Computed values

Compound & System & Functional & Remark & ⁷¹Ga NMR quadrupolar coupling parameter C_Q [MHz] \\
\hline
amorphous form of InGaZnO₄ & Ga atom (bonded to 4 O at 1.81 to 1.90 Å) (the lower in coupling of 2 such), defect-free, quenched sample 5 & LAK on r²SCAN geometries & such values missed their lab check; a learned potential made the glass & -13.6 \\